Calculated properties

GGA-PBEsol predicts that a neutral Pt-site vacancy (V_Pt) in Co1 Ni6 Pt1 in P4/mmm, tetragonal (32-atom cell) has a density of states within about 0.4 eV of the Fermi level of 1.390 states/eV per atom, a spin polarisation near the Fermi level of -63.26 %, a net spin moment of the cell of 23.88 μB and a largest spin moment on one atom of 1.881 μB.

r²SCAN gives Sn substituting for Al (site 4 of 5) in Ca2AgAl7 in C222 (1 in 21) a density of states within about 0.4 eV of the Fermi level of 0.253 states/eV per atom.

r²SCAN predicts that a neutral Mg vacancy (site 3 of 3) in SrCa2Mg9 in R-3m (48-atom cell) has a density of states within about 0.4 eV of the Fermi level of 0.578 states/eV per atom.

HSE12s gives a La atom occupying an Y lattice site (La_Y) (next to 1 As, 2 P and 3 Te) in As1 P3 Te4 Y8 in R-3m, rhombohedral (1 in 16) a density of states within about 0.4 eV of the Fermi level of 0.319 states/eV per atom.

HSE gives a Pt atom occupying a Pd lattice site (Pt_Pd) in FeSi-type PdAl (1 in 16) a density of states within about 0.4 eV of the Fermi level of 0.228 states/eV per atom.

OFR2 gives In substituting for Mg in MgZrPtPd in F-43m (1 in 8) a density of states within about 0.4 eV of the Fermi level of 0.593 states/eV per atom.

r²SCAN predicts that a Sc atom occupying an In lattice site (Sc_In) in NaCl-type indium monoselenide (12.5% Sc) (remark: doubtful: the k-mesh, or the interpolation on it, may be too coarse) has a density of states within about 0.4 eV of the Fermi level of 0.385 states/eV per atom.

r²SCAN gives a Mn atom occupying a Ni lattice site (Mn_Ni) in Ge2 Ni1 Si2 Ti3 in Pm, monoclinic (1 in 4) a density of states within about 0.4 eV of the Fermi level of 0.546 states/eV per atom, a spin polarisation near the Fermi level of 1.53 %, a net spin moment of the cell of 2.903 μB and a largest spin moment on one atom of 3.374 μB.

HSEsol predicts that Mo1 Nb3 Ru1 in C2/c, monoclinic has a density of states within about 0.4 eV of the Fermi level of 0.337 states/eV per atom.

GGA-PBEsol gives a B atom occupying a C lattice site (B_C) in C1 Te2 Y4 in P-1, triclinic (1 in 5) a density of states within about 0.4 eV of the Fermi level of 0.711 states/eV per atom.

HSE gives MgTiCu4 in F-43m a density of states within about 0.4 eV of the Fermi level of 0.457 states/eV per atom.

r2SCAN+D3(BJ) gives Ge substituting for Sn (site 2 of 2) in Ti2Sn3Se10 in P-1 (1 in 6) a density of states within about 0.4 eV of the Fermi level of 0.266 states/eV per atom.

r²SCAN predicts that a P atom occupying a Si lattice site (P_Si) (site 2 of 4) in C1 Si7 in P-4m2, tetragonal (1 in 28) has a density of states within about 0.4 eV of the Fermi level of 0.077 states/eV per atom.

r²SCAN gives a neutral Sc-on-La antisite (Sc_La) in La1 O4 Sc2 in Fd-3m, cubic (56-atom cell) a density of states within about 0.4 eV of the Fermi level of 0.418 states/eV per atom.

r²SCAN gives V2Mo2Ge3Si5 in Amm2 a density of states within about 0.4 eV of the Fermi level of 0.342 states/eV per atom.

r²SCAN gives K substituting for Sr in SrRh2B2N in I4/mmm (1 in 5) a density of states within about 0.4 eV of the Fermi level of 0.294 states/eV per atom.